DFT results

| Compound | Space group | System | Theory | Remark | Result |
|---|---|---|---|---|---|
| C | Fd-3m | Ag on C's site, net spin 1 μB at charge +2 and 2 μB at charge +1 | DD-r2SCAN | the spin is unsure; such values missed their lab check | energy released on relaxing charge state +2 from the equilibrium geometry of charge state +1 to its own 0.18 eV; Huang–Rhys factor for lattice relaxation after the charge-state change +1 → +2, evaluated in charge state +2 5.4; effective phonon frequency ħΩ for charge state +2 in the +2/+1 configuration coordinate diagram 33 meV; energy released on relaxing charge state +1 from the equilibrium geometry of charge state +2 to its own 0.18 eV; Huang–Rhys factor for lattice relaxation after the charge-state change +2 → +1, evaluated in charge state +1 5.5; effective phonon frequency ħΩ for charge state +1 in the +2/+1 configuration coordinate diagram 34 meV |
| ordered Hf0.5Zr0.5O2 | Pc | hafnium-site tantalum (Ta_Hf), M_tot = 0 μ_B at q = +1, M_tot = 1 μ_B at q = 0 | HISS | such values missed their lab check | energy released on relaxing charge state +1 from the equilibrium geometry of charge state 0 to its own 1.03 eV; Huang–Rhys factor for lattice relaxation after the charge-state change 0 → +1, evaluated in charge state +1 18; effective phonon frequency ħΩ for charge state +1 in the +1/0 configuration coordinate diagram 52 meV; energy released on relaxing charge state 0 from the equilibrium geometry of charge state +1 to its own 0.99 eV; Huang–Rhys factor for lattice relaxation after the charge-state change +1 → 0, evaluated in charge state 0 17; effective phonon frequency ħΩ for charge state 0 in the +1/0 configuration coordinate diagram 50 meV |
| wurtzite AlN | P63mc | aluminum-site carbon (C_Al), total magnetic moment 0 μB for q = -1 and 1 μB for q = -2, metastable configuration at q = -1 | HSE06 hybrid DFT | it has rearranged away from the named sites; one charge is never the lowest (negative U); from an extrapolated curve; such values missed their lab check | energy released on relaxing charge state -2 from the equilibrium geometry of charge state -1 to its own 2.65 eV |
| HfSiO4 | I41/amd | N on O's site, net spin 1 μB at charge +2 and 0 μB at charge +1, in a metastable form at charge +2 | HISS | one charge is never the lowest (negative U); the same atoms are lower as another defect; the spin is unsure; such values missed their lab check | energy released on relaxing charge state +2 from the equilibrium geometry of charge state +1 to its own 1.54 eV; Huang–Rhys factor for lattice relaxation after the charge-state change +1 → +2, evaluated in charge state +2 36; effective phonon frequency ħΩ for charge state +2 in the +2/+1 configuration coordinate diagram 38 meV; energy released on relaxing charge state +1 from the equilibrium geometry of charge state +2 to its own 1.61 eV; Huang–Rhys factor for lattice relaxation after the charge-state change +2 → +1, evaluated in charge state +1 35; effective phonon frequency ħΩ for charge state +1 in the +2/+1 configuration coordinate diagram 41 meV |
| anatase TiO2 | - | oxygen-site nitrogen (N_O), total magnetic moment 1 μB for q = +6 and 0 μB for q = +5, metastable configuration at q = +6 | DD-r2SCAN | it has rearranged away from the named sites; one charge is never the lowest (negative U); an unsure charge correction; such values missed their lab check | energy released on relaxing charge state +6 from the equilibrium geometry of charge state +5 to its own 0.98 eV; Huang–Rhys factor for lattice relaxation after the charge-state change +5 → +6, evaluated in charge state +6 20; effective phonon frequency ħΩ for charge state +6 in the +6/+5 configuration coordinate diagram 41 meV; effective phonon frequency ħΩ for charge state +5 in the +6/+5 configuration coordinate diagram 48 meV |
| 4H-SiC | - | vacancy–magnesium defect pair (V_Si–Mg_Si), both defects at cubic (k) sites of the Si sublattice, net magnetic moment 0 μB at q = 0 and 1 μB at q = -1, not the lowest-energy form but a metastable one at q = 0 | HSE06 hybrid DFT | the same atoms are lower as another defect; may be a broken-symmetry spin state; such values missed their lab check | energy released on relaxing charge state 0 from the equilibrium geometry of charge state -1 to its own 0.31 eV; Huang–Rhys factor for lattice relaxation after the charge-state change -1 → 0, evaluated in charge state 0 5.2; effective phonon frequency ħΩ for charge state 0 in the 0/-1 configuration coordinate diagram 49 meV; energy released on relaxing charge state -1 from the equilibrium geometry of charge state 0 to its own 0.39 eV; Huang–Rhys factor for lattice relaxation after the charge-state change 0 → -1, evaluated in charge state -1 6.0; effective phonon frequency ħΩ for charge state -1 in the 0/-1 configuration coordinate diagram 57 meV |
| corundum (Al2O3) | - | iron at an interstitial site (Fe_i), M_tot = 3 μ_B at q = +1, M_tot = 2 μ_B at q = 0 | HISS | such values missed their lab check | energy released on relaxing charge state +1 from the equilibrium geometry of charge state 0 to its own 1.32 eV; Huang–Rhys factor for lattice relaxation after the charge-state change 0 → +1, evaluated in charge state +1 16; effective phonon frequency ħΩ for charge state +1 in the +1/0 configuration coordinate diagram 76 meV; energy released on relaxing charge state 0 from the equilibrium geometry of charge state +1 to its own 1.29 eV; Huang–Rhys factor for lattice relaxation after the charge-state change +1 → 0, evaluated in charge state 0 16; effective phonon frequency ħΩ for charge state 0 in the +1/0 configuration coordinate diagram 75 meV |
| rutile SnO2 | P42/mnm | Cd on Sn's site, net spin 1 μB at charge -1 and 0 μB at charge -2 | r2SCAN meta-GGA | such values missed their lab check | energy released on relaxing charge state -1 from the equilibrium geometry of charge state -2 to its own 0.50 eV; Huang–Rhys factor for lattice relaxation after the charge-state change -2 → -1, evaluated in charge state -1 9.3; effective phonon frequency ħΩ for charge state -1 in the -1/-2 configuration coordinate diagram 39 meV; energy released on relaxing charge state -2 from the equilibrium geometry of charge state -1 to its own 0.59 eV; Huang–Rhys factor for lattice relaxation after the charge-state change -1 → -2, evaluated in charge state -2 11; effective phonon frequency ħΩ for charge state -2 in the -1/-2 configuration coordinate diagram 42 meV |
| rhombohedral AlLaO3 | - | lanthanum-site strontium (Sr_La), M_tot = 1 μ_B at q = 0, M_tot = 0 μ_B at q = -1 | HISS | from an extrapolated curve; such values missed their lab check | energy released on relaxing charge state 0 from the equilibrium geometry of charge state -1 to its own 1.14 eV; Huang–Rhys factor for lattice relaxation after the charge-state change -1 → 0, evaluated in charge state 0 33 |
| alpha-quartz SiO2 | P3221 | lithium–carbon defect pair (Li_i–C_O), total magnetic moment 1 μB for q = +2 and 2 μB for q = +1, metastable configuration at q = +1 | r2SCAN meta-GGA | one charge is never the lowest (negative U); the pair isn't bound at some charges; such values missed their lab check | energy released on relaxing charge state +2 from the equilibrium geometry of charge state +1 to its own 1.85 eV |
| zinc-blende CdTe | - | cadmium-site tantalum (Ta_Cd), M_tot = 1 μ_B at q = +2, M_tot = 2 μ_B at q = +1 | HISS | such values missed their lab check | energy released on relaxing charge state +2 from the equilibrium geometry of charge state +1 to its own 0.29 eV; Huang–Rhys factor for lattice relaxation after the charge-state change +1 → +2, evaluated in charge state +2 20; effective phonon frequency ħΩ for charge state +2 in the +2/+1 configuration coordinate diagram 14 meV; energy released on relaxing charge state +1 from the equilibrium geometry of charge state +2 to its own 0.30 eV; Huang–Rhys factor for lattice relaxation after the charge-state change +2 → +1, evaluated in charge state +1 19; effective phonon frequency ħΩ for charge state +1 in the +2/+1 configuration coordinate diagram 15 meV |
| beta-Ga2O3 | C2/m | vacancy–calcium defect pair (V_Ga–Ca_Ga), 4-fold O-coordinated Ga site (mean distance 1.84 Å) and 6-fold O-coordinated Ga site (mean distance 2.00 Å), total magnetic moment 1 μB for q = +1 and 2 μB for q = 0 | HISS | the same atoms are lower as another defect; the spin is unsure; may be a broken-symmetry spin state; such values missed their lab check | energy released on relaxing charge state +1 from the equilibrium geometry of charge state 0 to its own 1.44 eV; Huang–Rhys factor for lattice relaxation after the charge-state change 0 → +1, evaluated in charge state +1 36; effective phonon frequency ħΩ for charge state +1 in the +1/0 configuration coordinate diagram 35 meV; energy released on relaxing charge state 0 from the equilibrium geometry of charge state +1 to its own 1.49 eV; Huang–Rhys factor for lattice relaxation after the charge-state change +1 → 0, evaluated in charge state 0 35; effective phonon frequency ħΩ for charge state 0 in the +1/0 configuration coordinate diagram 39 meV |
| monoclinic ZrO2 | P21/c | Pd on Zr's site, net spin 2 μB at charge +2 and 1 μB at charge +1, in a metastable form at charge +1 | HISS | the same atoms are lower as another defect; such values missed their lab check | energy released on relaxing charge state +2 from the equilibrium geometry of charge state +1 to its own 1.16 eV; Huang–Rhys factor for lattice relaxation after the charge-state change +1 → +2, evaluated in charge state +2 33; effective phonon frequency ħΩ for charge state +2 in the +2/+1 configuration coordinate diagram 30 meV; energy released on relaxing charge state +1 from the equilibrium geometry of charge state +2 to its own 1.08 eV; Huang–Rhys factor for lattice relaxation after the charge-state change +2 → +1, evaluated in charge state +1 29; effective phonon frequency ħΩ for charge state +1 in the +2/+1 configuration coordinate diagram 32 meV |
| diamond cubic Si | Fd-3m | carbon–gold defect pair (C_i–Au_Si), M_tot = 1 μ_B at q = 0, M_tot = 0 μ_B at q = -1 | HSE06 hybrid DFT | the spin is unsure; the same atoms are lower as another defect; may be a broken-symmetry spin state; such values missed their lab check | energy released on relaxing charge state 0 from the equilibrium geometry of charge state -1 to its own 0.09 eV; Huang–Rhys factor for lattice relaxation after the charge-state change -1 → 0, evaluated in charge state 0 4.3; effective phonon frequency ħΩ for charge state 0 in the 0/-1 configuration coordinate diagram 21 meV; energy released on relaxing charge state -1 from the equilibrium geometry of charge state 0 to its own 0.10 eV; Huang–Rhys factor for lattice relaxation after the charge-state change 0 → -1, evaluated in charge state -1 4.4; effective phonon frequency ħΩ for charge state -1 in the 0/-1 configuration coordinate diagram 22 meV |
| cubic Y2O3 | - | yttrium-site copper (Cu_Y), Y sublattice position coordinated by 6 O atoms, mean separation 2.28 Å, total spin magnetization 2 μB (charge state 0), 1 μB (charge state -1), metastable state of the -1 defect | HISS | such values missed their lab check | energy released on relaxing charge state 0 from the equilibrium geometry of charge state -1 to its own 1.18 eV; Huang–Rhys factor for lattice relaxation after the charge-state change -1 → 0, evaluated in charge state 0 30; effective phonon frequency ħΩ for charge state 0 in the 0/-1 configuration coordinate diagram 34 meV; energy released on relaxing charge state -1 from the equilibrium geometry of charge state 0 to its own 1.34 eV; Huang–Rhys factor for lattice relaxation after the charge-state change 0 → -1, evaluated in charge state -1 41; effective phonon frequency ħΩ for charge state -1 in the 0/-1 configuration coordinate diagram 28 meV |
| antiferrodistortive TiSrO3 | - | titanium-site silver (Ag_Ti), M_tot = 0 μ_B at q = +1, M_tot = 1 μ_B at q = 0 | DD-r2SCAN | the same atoms are lower as another defect; one charge is never the lowest (negative U); depends on the cell's size; may include a distortion of the host itself; such values missed their lab check | energy released on relaxing charge state +1 from the equilibrium geometry of charge state 0 to its own 0.99 eV; Huang–Rhys factor for lattice relaxation after the charge-state change 0 → +1, evaluated in charge state +1 20; effective phonon frequency ħΩ for charge state +1 in the +1/0 configuration coordinate diagram 41 meV; energy released on relaxing charge state 0 from the equilibrium geometry of charge state +1 to its own 1.13 eV; Huang–Rhys factor for lattice relaxation after the charge-state change +1 → 0, evaluated in charge state 0 22; effective phonon frequency ħΩ for charge state 0 in the +1/0 configuration coordinate diagram 44 meV |